DFT results

[r²SCAN+SOC] orthorhombic V5Fe6Al [Immm]: magnetic anisotropy constant K = 0.029 MJ/m³, E_MCA = 0.0025 meV per magnetic atom
[r²SCAN+U] orthorhombic CaCoO(AsO4) [P2_12_12_1]: shear modulus G = 50.9 GPa, Young's modulus = 127 GPa, Poisson's ratio = 0.24, mass density = 4.30 g/cc, bulk modulus under hydrostatic loading = 78.7 GPa, universal anisotropy index (5G_V/GR + KV/KR − 6) = 0.31
[r²SCAN with HSE06 band edges] Ag2InAlO4 [P-3m1], Mg on In's site, in equilibrium with the phases into which the crystal would decompose: midgap formation energy = -0.03 eV
[r²SCAN+rVV10] monoclinic Cs4AuI2Br [P2/m]: zz component of the Au electric-field-gradient tensor in its principal axis system = -1.26 ×10²¹ V/m², asymmetry parameter η of the Au EFG tensor = 0.05, Au NQCC (absolute value) = 16.7 MHz, highest zero-field quadrupole resonance frequency of the Au nuclei = 8.35 MHz
[r2SCAN] Pt2CuAu [C2/m], 197Au Mössbauer spectrum: Mössbauer quadrupole splitting of gold = -0.98 mm/s, zz component of the Au electric-field-gradient tensor in its principal axis system = -8.14 ×10²¹ V/m², asymmetry parameter η of the Au EFG tensor = 0.93
[r2SCAN] orthorhombic PbAl2O4 [Ama2] (remark: signs depend on the cell's orientation): Pockels tensor component r33 = -0.03 pm/V
[r²SCAN+rVV10] orthorhombic ordered CsAuSe0.5S0.5 [Amm2], 197Au Mössbauer parameters: Mössbauer quadrupole splitting of gold = -5.63 mm/s, zz component of the Au electric-field-gradient tensor in its principal axis system = -52.9 ×10²¹ V/m², asymmetry parameter η of the Au EFG tensor = 0.12
[HSE06+SOC] Sb2TeSe2 [R-3m], holes: thermoelectric power (TEP) at 900 K with doping of 1e+18 per cubic centimetre = 27 μV K⁻¹
[r²SCAN+SOC] monoclinic SrHg2Sn2 [C2/m] (remark: The undoped crystal's own electrons and holes change the coefficient by 10 μV/K or more up to 10²¹ per cm³ at 300 K, up to 10²¹ at 600 K and up to 10²¹ at 900 K, and the second set's often at heavier doping and lower temperature too. Those values, of which some even have their sign reversed, hang on the overlap, and on giving electrons and holes the same relaxation time. r2SCAN can close a real gap): intrinsic thermopower along the third most conductive direction at room temperature = 0 μV K⁻¹, intrinsic thermopower along the third most conductive direction at 600 K = -3 μV K⁻¹, intrinsic thermopower along the third most conductive direction at 900 K = -3 μV K⁻¹
[r2SCAN] monoclinic Ba2AuZn6Ga [C2/m]: zz component of the Au electric-field-gradient tensor in its principal axis system = 8.51 ×10²¹ V/m², asymmetry parameter η of the Au EFG tensor = 0.83
[r²SCAN+rVV10] Mn0.25Cd0.75Se [F-43m], disordered solid solution: mixing energy = 4.7 meV per atom, regular-solution interaction parameter = 0.050 eV per shared site, net spin magnetic moment per atom = 0.00 μB per atom, excess volume relative to Vegard's law = 0.1 %
[r²SCAN+U] triclinic NbV2O6 [P1]: root-mean-square displacement of Nb along one axis at 0 K = 0.032 Å, root-mean-square displacement of V along one axis at 0 K = 0.037 Å, root-mean-square displacement of O along one axis at 0 K = 0.055 Å
[r2SCAN] tetragonal Sc2IrGa5 [I4/mmm]: Ir NQCC (absolute value) = 65.8 MHz, highest zero-field quadrupole resonance frequency of the Ir nuclei = 32.9 MHz
[r²SCAN with HSE06 band edges] anatase (TiO2), Cu at an interstitial site, in the growth that favours it most (remark: further charges may be stable): midgap formation energy = -0.71 eV
[r2SCAN] Mg6IrZn [I4/mmm]: zz component of the Ir electric-field-gradient tensor in its principal axis system = -6.27 ×10²¹ V/m², asymmetry parameter η of the Ir EFG tensor = 0.00, Ir NQCC (absolute value) = 124 MHz, highest zero-field quadrupole resonance frequency of the Ir nuclei = 61.8 MHz
[r²SCAN+SOC] monoclinic CrPd8Au2 [C2/m]: magnetic anisotropy constant K = 0.20 MJ/m³, E_MCA = 0.21 meV per magnetic atom
[r²SCAN with HSE06 band edges] orthorhombic Zn2VN3 [Cmc2_1], Al replacing Zn, in equilibrium with the phases into which the crystal would decompose (remark: further charges may be stable): midgap formation energy = -0.25 eV
[r2SCAN] tetragonal Lu2BiO2 [I4/mmm]: visible light transmittance of a 10 nm film = 82 %
[r2SCAN] IrPtAg [P4/nmm]: zz component of the Ir electric-field-gradient tensor in its principal axis system = -4.54 ×10²¹ V/m², asymmetry parameter η of the Ir EFG tensor = 0.00, Ir NQCC (absolute value) = 89.5 MHz, highest zero-field quadrupole resonance frequency of the Ir nuclei = 44.8 MHz, zz component of the Pt electric-field-gradient tensor in its principal axis system = 3.67 ×10²¹ V/m², asymmetry parameter η of the Pt EFG tensor = 0.00
[r²SCAN+SOC] Rb3PbMn2Br9 [P-3m1]: magnetic anisotropy constant K = 0.0075 MJ/m³, E_MCA = 0.012 meV per magnetic atom
[r2SCAN] Ba4Pt2Zn3 [C2/m]: magnetic moment = 0.00 μB per atom
[r²SCAN with HSE06 band edges] monoclinic BaAg2PdF6 [C2/m], La replacing Ba, in the growth that favours it most (remark: further charges may be stable): energy of formation for net charge +1 with the electron chemical potential at the VBM = -0.18 eV
[r²SCAN+SOC] tetragonal MnRh5 [P4/mmm]: magnetic anisotropy constant K = -0.27 MJ/m³, E_MCA = -0.14 meV per magnetic atom
[r²SCAN+rVV10] hexagonal BaAg5(11-21)/trigonal GeO2(10-10) interface: minimum interfacial distance = 2.29 Å, dipole potential step across the interface = -2.05 eV